Crystal, Case, Functional, Remark, log₁₀ of the uptake-rate ratio of TiN(100) to SiO2 at 250 °C
bare TiN(100) versus amorphous SiO2 with 4.1 OH per nm², "initial uptake of WCl5 after the inhibitor (dimethylamino)trimethylsilane (100 Pa; a full layer wherever it stays), precursor at 10 Pa", transition-state theory on rev-vdW-DF2//r2SCAN+rVV10 (no better than guessing on published processes), "this method missed its lab check on sticking probabilities; first steps on ideal surfaces, not a film's selectivity; one patch of a glass that a learned potential made; the slab has a lower form; this approach missed its lab check on selectivity", 19.2